Calculated properties

the reaction C2H5* → C2H4* + H* on Ir(100) was studied in harmonic transition-state theory on optB88-vdW//rev-vdW-DF2 (remark: the same calculation in rev-vdW-DF2 missed its lab check on barriers), where its log10 of the forward rate constant in s⁻¹ (200 °C) equals 9.6, its log10 of the forward rate constant in s⁻¹ (300 °C) equals 10.1, its log10 of the forward rate constant in s⁻¹ (400 °C) equals 10.4 and its log10 of the backward rate constant in s⁻¹ (300 °C, per site at unit coverages) equals 5.3.
the reaction Zr(CH3CH(CH2)CH3)Cp2Cl* + H* → ZrCp2Cl* + CH3CH(CH3)CH3* on Al-terminated D023-ZrAl3(110) was studied in harmonic transition-state theory on r2SCAN+rVV10//rev-vdW-DF2 (remark: the same calculation in rev-vdW-DF2 missed its lab check on barriers; the saddle is only one stage's, and another may be higher; DFT didn't follow the whole path), where its log10 of the forward rate constant in s⁻¹ (200 °C, per site at unit coverages) equals -1.6, its log10 of the forward rate constant in s⁻¹ (300 °C, per site at unit coverages) equals 1.0, its log10 of the forward rate constant in s⁻¹ (400 °C, per site at unit coverages) equals 2.8 and its log10 of the backward rate constant in s⁻¹ (300 °C, per site at unit coverages) equals -7.2.
Within harmonic transition-state theory on rev-vdW-DF2, N2H4(ads) → NH2NH(ads) + H(ads) on Me-amd-precovered (2.4 nm⁻²) Ru(10-15) (1.69 nm² cell, Me-amd: N,N'-dimethylacetamidinate) (remark: this method missed its lab check on clean surfaces' barriers; the barrier may be too high, as the path starts above the reactants' lowest state) is found to have a log10 of the forward rate constant in s⁻¹ (200 °C) of 7.0, a log10 of the forward rate constant in s⁻¹ (300 °C) of 8.1, a log10 of the forward rate constant in s⁻¹ (400 °C) of 8.9 and a log10 of the backward rate constant in s⁻¹ (300 °C, per site at unit coverages) of 4.2.
the reaction CH3CH2I* → CH3CHI* + H* on Rh(111) precovered with 3.0 PF3 per nm² (1.01 nm² cell) was studied in harmonic transition-state theory on r2SCAN+rVV10//rev-vdW-DF2 (remark: the same calculation in rev-vdW-DF2 missed its lab check on clean surfaces' barriers; the barrier may be too high, as the path starts above the reactants' lowest state; only an estimate, as no saddle converged; the slab's lower magnetic state isn't used; may be too fast, as any rise to the separated fragments isn't counted; a reactant or product has no intact minimum; further bonds break past the saddle), where its log10 of the forward rate constant in s⁻¹ (200 °C) equals 5.9, its log10 of the forward rate constant in s⁻¹ (300 °C) equals 7.0 and its log10 of the forward rate constant in s⁻¹ (400 °C) equals 7.9.